Crystal; Case; Theory; Remark; C 1s BE(defective) − BE(pristine), initial state only, 3-atom mean for the lower-valued of 2 kinds of site at 2.1 Å from the defect centre [eV]; C 1s BE shift vs. defect-free bulk in the initial-state approximation (single atom 2.1 Å from the defect centre, higher-valued of 2 environments at this distance) [eV]
4H-carborundum; Mg substituting for Si, 4H polytype, -2 charge state, Si site with 4 C neighbors at 1.88–1.89 Å; r2SCAN meta-GGA; such values missed their lab check; -2.02; -1.92